First-principles data

BaAc2Pd3 (Cmcm, #63) | r2SCAN+rVV10 | net spin moment: 0.00 μB per atom